{"compound": "Pd2Nb5", "space_group": "I4/mmm", "system": "(100) surface plane, 4.9 Å film", "method": "r2SCAN+SOC", "WF [eV]": 3.8}
{"compound": "Co2SrGeP", "space_group": "I4mm", "system": "(100) surface plane, 3.8 Å film", "method": "r2SCAN+rVV10", "WF [eV]": 4.4}
{"compound": "Ga2Mg5Ba", "space_group": "Immm", "system": "(010) surface plane, 12.2 Å film", "method": "LDA", "WF [eV]": 3.4}
{"compound": "Sn2VSe6", "space_group": "R-3", "system": "2D sheet, 1 layer", "method": "r²SCAN", "remark": "not the ground state; doubtful", "WF [eV]": 6.0}
{"compound": "Zn2HfSc", "space_group": "Fm-3m", "system": "(110) surface plane, 4.6 Å film", "method": "r2SCAN+SOC", "WF [eV]": 3.5}
{"compound": "Sn3Ag8", "space_group": "C2/m", "system": "(100) surface plane, 9.1 Å film", "method": "r2SCAN+SOC", "WF [eV]": 4.3}
{"compound": "ZnCo3", "space_group": "R-3m", "system": "(11-20) surface plane, 5.0 Å film", "method": "r²SCAN", "WF [eV]": 4.4}
{"compound": "Nb2HfCN2", "space_group": "I4mm", "system": "(110) surface plane, 4.4 Å film", "method": "GGA-PBEsol", "WF [eV]": 3.0}
{"compound": "full-Heusler Pd2MgSb", "system": "(110) surface plane, 6.8 Å film", "method": "WC", "WF [eV]": 4.5}
{"compound": "BaLa8Ir4", "space_group": "C2/m", "system": "(110) surface, 8.2 Å film", "method": "GGA-PBEsol", "WF [eV]": 2.7}
{"compound": "In4GaTe5", "space_group": "Immm", "system": "(001) surface, 10.8 Å film", "method": "GGA-PBEsol", "WF [eV]": 4.4}
{"compound": "InRuZr", "system": "(010) thin film, about 12 Å thick ({001} on the underlying tetragonal axes), with Ga for the outermost In", "method": "r²SCAN", "WF [eV]": 3.3}
{"compound": "MoTi5", "space_group": "P-1", "system": "(110) surface plane, 7.9 Å film", "method": "HSE06", "WF [eV]": 3.9}
{"compound": "Ti2TaFe", "space_group": "P4/mmm", "system": "(110) surface, 6.3 Å film", "method": "GGA-PBEsol", "WF [eV]": 4.4}
{"compound": "Au2AgZn", "system": "(110) film, about 10 Å thick, with Cu for the outermost Ag", "method": "r²SCAN", "remark": "doubtful", "WF [eV]": 4.6}
{"compound": "GaNi2Mg", "space_group": "P4/mmm", "system": "(110) surface plane, 4.1 Å film", "method": "LDA", "WF [eV]": 4.3}